orthorhombic AuAg₉In₂ (space group Cmmm, orthorhombic), +1.6% uniaxial deformation along [100] by r²SCAN => theoretical band gap Eg 0.00 eV
Sc3Al2N5 (space group R-3m), +1.5% uniaxial strain along [11-20] by PBE => theoretical band gap Eg 0.48 eV